Simulation summary

Sn6/Ru(0001), energetically best arrangement flat on the substrate
functional: r2SCAN+rVV10
shortest Sn-Sn distance within the cluster: 3.04 Å
shortest distance to a surface Ru atom: 2.65 Å
net Bader charge on the cluster: 1.53 e
net Hirshfeld spin moment on the cluster: 0.0 μB
adhesion energy against the free cluster frozen in this shape (positive if bound): 17.30 eV

gas-phase dissociation Hdmap → CH2NMe2 + CH3CHOH, parent molecule: 1-dimethylamino-2-propanol
functional: ωB97M-V//ωB97X-D3(BJ)
remark: not checked against measurements
bond dissociation energy at 0 K: 3.34 eV

SiMeCl3 adsorbed on bare anatase TiO2(101), coverage 0.86 per nm², intact
functional: RPBE-D3//r2SCAN+rVV10
remark: not checked against measurements; at best metastable, as a reacted form is lower in r2SCAN+rVV10
adsorption energy (negative if bound): -0.65 eV

coherently strained Ti on Os(0001)
functional: RPBE
remark: the same calculation in r2SCAN+rVV10 missed its lab check on wetting
energy per atom to add monolayer 1 from the unstrained bulk metal (negative if it wets): -0.37 eV
energy per atom to add monolayer 2 from the unstrained bulk metal: 0.09 eV
energy per atom to add monolayer 3 from the unstrained bulk metal: 0.16 eV
change in surface energy from the first monolayer, against the bulk metal: -0.90 J/m²
binding energy per atom of the first monolayer against free atoms (positive if bound): 5.18 eV
energy per atom to bury the first monolayer under the substrate's top layer: -0.28 eV

an isolated pair of neutral Zr and Os atoms, lowest electronic state found, head-on collision, by centre-of-mass energy
functional: scalar-relativistic ωB97M-V
remark: not checked against measurements; lacks spin-orbit coupling, which matters here
distance of closest approach (at 1 eV): 1.661 Å
distance of closest approach (at 3 eV): 1.619 Å
distance of closest approach (at 10 eV): 1.517 Å
distance of closest approach (at 30 eV): 1.367 Å
distance of closest approach (at 100 eV): 1.154 Å

reaction GeBr2I2(g) → GeBr2I(g) + I(g)
functional: B2GP-PLYP-D3(BJ)//ωB97X-D3(BJ)
remark: not checked against measurements
bond dissociation energy at 0 K: 2.41 eV

hexagonal lanthana, point defect Zr_La, spin magnetic moments of 0 and 1 μB in charge states +1 and 0, respectively, metastable in charge state +1
functional: r2SCAN meta-GGA
remark: the host also self-traps holes; such barriers missed their lab check, and real ones can be far lower
classical capture barrier from the configuration-coordinate curves (hole capture at charge 0): 2.20 eV

hafnium (space group P63/mmc), Al dissolved
functional: optB86b-vdW on r2SCAN geometries
remark: the same calculation in r2SCAN missed its lab check on differences between solutes
equilibrium activation energy of diffusion by vacancies, from its most stable site: 3.30 eV

OH-terminated amorphous Al2O3 (7.2 OH nm⁻²), reaction O-H* + MoO2Cl2 → O-MoO2Cl* + HCl at a full inhibitor layer of butyl(dimethylamino)dimethylsilane (bound by SiMe2(nBu)(NMe2) + H* → SiC6H15* + C2H7N; 2.7 per nm²), less one molecule per cell,, 10 Pa gas pressure, 1.11 nm² cell
functional: transition-state theory on ωB97M-V//r2SCAN+rVV10
remark: not checked against measurements; one patch of a glass that a learned potential made; the reference layer relaxed to a lower form; the slab has a lower form; with estimated vibrations
log10 of the net rate per site in s⁻¹, ignoring competing reactions (250 °C): 0.5
log10 of the net rate per site in s⁻¹, ignoring competing reactions (400 °C): 0.1
log10 of the net rate per site in s⁻¹, ignoring competing reactions (550 °C): -0.1

Sn⁺ formation from Sn(SH)⁺ via SH loss in the gas phase
functional: ωB97M-V//ωB97X-D3(BJ)
remark: not checked against measurements
dissociation energy at 0 K: 3.00 eV

F-doped amorphous Ga-Zn-O (one F_O, Ga:Zn = 1:5), parent site O, CN = 4: Ga (1.82 Å), Zn (1.94, 2.07, 2.11 Å)
functional: HSE06 hybrid DFT
remark: a learned potential made the glass; not checked against measurements; one site in one model
reaction energy of filling the O vacancy (negative if favourable) (from ½F2, charge 0 when empty and +1 when filled, Fermi level at the conduction band minimum): -3.80 eV
reaction energy of filling the O vacancy (negative if favourable) (from ½F2, charge +2 when empty and +1 when filled, Fermi level at the conduction band minimum): -4.68 eV

hydroxylated monoclinic HfO2(-111) surface (2.3 terminal OH/nm², 2.3 bridging OH/nm²), C atom (in C7H9Ru; bonded to 3 H and C) of the adsorbed product of the step O-H* + Ru(EtCp)(dmpd) → O-Ru(EtCp)* + Hdmpd (dmpd = 2,4-dimethylpentadienyl), surface coverage 0.76 nm⁻²
functional: r2SCAN+rVV10
remark: the product may have lower forms
bond length C-H: 1.09 Å
bond length C-C: 1.52 Å
height above the adsorbate-free surface's top heavy atom: 1.7 Å

β-phase Ga2O3 (C2/m) at a doping level of 1.6×10²¹ cm⁻³ (B substituting for 4.17% of the Ga atoms), charge-neutral periodic doping, site bonded to 4 oxygen atoms, cell fixed to the undoped r2SCAN lattice, dopant site symmetry m, no spin-orbit interaction
functional: HSE06 on r2SCAN geometries
remark: this method missed its lab check; another form is close in energy, and other methods may prefer it; other states lie between the host-like edges
calculated change in the band gap on doping (between the host-like band edges): -0.002 eV

a-InGaZnO4 cooled at a rate of 270 × 10¹² K/s, Zn atom (bonded to 4 O at 1.91 to 2.03 Å), pristine, quenched model 2
functional: HSE06 on r2SCAN geometries
remark: such values missed their lab check; a learned potential made the glass
quadrupole coupling C_Q of ⁶⁷Zn: 16.6 MHz

gaseous WOCl4(OH2), name: aquatetrachlorooxotungsten
functional: ωB97M-V//ωB97X-D3(BJ)
change in the cation's energy on relaxing from the neutral's geometry: -0.96 eV
change in the anion's energy on relaxing from the neutral's geometry: -0.33 eV

a-Cu65Al35, melt-quench model
functional: r2SCAN on PBEsol geometries
remark: one sample is partly crystalline; a learned potential made the glass
rough share of the projected density of states at the Fermi level (on Cu): 84 %
rough share of the projected density of states at the Fermi level (on Al): 16 %

diamond(111) with each topmost C atom bonded to one H atom, band of the C-H stretch of CH bonded to three C (3 modes per cell) at the reacting site after the step C-H* + SiMe3(NMe2) → C-SiMe3* + HNMe2, in-plane cell area of 0.9 nm²
functional: DFT (PBEsol)
remark: not checked against measurements; the product may have lower forms; rough, from few k-points
infrared intensity (per cell, summed over both in-plane directions): 44 km/mol

gaseous ZnEt(CF3)⁻, doublet, anion of: ethyl(trifluoromethyl)zinc
functional: ωB97X-D3(BJ)
Hirshfeld charge on the Zn atom: -0.02 e
Hirshfeld charge on the ethyl ligand: -0.44 e
Hirshfeld charge on the trifluoromethyl ligand: -0.55 e
Hirshfeld spin population on the Zn atom: 0.75
Hirshfeld spin population on the ethyl ligand: 0.14
Hirshfeld spin population on the trifluoromethyl ligand: 0.11

atomic Cl on O-precovered Rh(211) (7.5 O/nm²), in-plane cell area 1.07 nm²
functional: rev-vdW-DF2
net Bader charge on the adsorbate: -0.33 e
work function change on adsorption: 0.23 eV
highest harmonic wavenumber of the adsorbate: 259 cm-1

a-Si3N4 surface bearing 4.3 NH2 groups and 4.3 NH groups per nm², reaction N-H* + MoF6 → N-MoF5* + HF at a full inhibitor layer of acetic acid (bound by AcOH + NH2* → C2H3O2* + NH3; 4.3 per nm²), 10 Pa gas pressure, 1.16 nm² cell
functional: transition-state theory on HSE06-D3(BJ)//r2SCAN+rVV10
remark: not checked against measurements; its edge-sharing tetrahedra may be unusually reactive; its electronic state is in doubt; one patch of a glass that a learned potential made; the slab has a lower form; with estimated vibrations
Arrhenius activation energy of the reaction from the adsorbed state (400 °C): 0.88 eV
log10 of the rate constant of the reaction from the adsorbed state in s⁻¹ (400 °C): 4.6

free-standing (011) slab of polar orthorhombic (Pca21) Hf0.5Zr0.5O2 with 8 cation layers, polar axis c, Hf and Zr in alternate planes, with 2 × (F⁻ added on the positive face and O replaced by F on the negative face) per 37 Å² cell, faces named by its polarization as cut
functional: HSE06 on r2SCAN+rVV10 geometries
remark: not checked against measurements; the film left that phase as it relaxed, and what it became depends on the search; the k-mesh can miss a band edge
ionisation energy (polarization's positive face): 6.74 eV
ionisation energy (polarization's negative face): 6.74 eV
electron affinity (polarization's positive face): 1.51 eV
electron affinity (polarization's negative face): 1.52 eV
calculated band gap (counting any surface states): 5.22 eV

a-In–Ga–Zn–O with cation ratio In:Ga:Zn = 2:1:1, O atom (of a hydroxyl; neighbours Zn at 2.04 Å (which has 4 O), In at 2.14 Å (6 O), Ga at 2.18 Å (5 O); H at 1.022 Å; 1.02 Å from the defect) at interstitial H (charge +1; as a hydroxyl; nearest metals Zn at 2.4 Å, Ga at 2.5 Å, In at 2.6 Å, In at 2.7 Å and In at 2.7 Å), 1 eV broadening, energies calibrated against the measured ZnO peak
functional: r2SCAN with a full core hole
remark: such values missed their lab check; a learned potential made the glass
onset of the O K-edge absorption (where the cross-section reaches 0.25 Mb): 533.23 eV
centroid of the O K-edge absorption (over 528 to 548 eV): 539.51 eV
peak energy of the O K-edge absorption (1st of 2 peaks): 535.8 eV
peak energy of the O K-edge absorption (2nd of 2 peaks): 540.4 eV

bare MgO(100), surface Mg atom (bonded to 5 O; 2.2 Å below the adsorbate-free surface's top heavy atom) beside intact adsorbed ZrCp(NMe2)3, coverage 0.71 per nm²
functional: PBEsol ΔSCF on r2SCAN+rVV10 geometries
remark: its lab check passed, but had no case like this; its calibration, in a metal, may not carry over; a bond of the surface opens
core-level Mg 2p3/2 binding energy (from the vacuum level of the adsorbate-free surface, calibrated to one measured line): 53.27 eV

gas-phase reaction CuCl(C2H4) → CuCl + C2H4
functional: a collision-limit estimate on ωB97M-V//PBE0-D3(BJ)
remark: not checked against measurements; unsure, as CCSD(T) disagrees
log10 of an upper bound on the high-pressure rate constant in s⁻¹ (200 °C): 0.7
log10 of an upper bound on the high-pressure rate constant in s⁻¹ (300 °C): 3.6
log10 of an upper bound on the high-pressure rate constant in s⁻¹ (400 °C): 5.6